Task: estimate the GLLB-SC result for Zr2N2O (space group I4/mmm) (+3% biaxial strain in the (100) plane).
Answer: theoretical min. direct gap 3.664 eV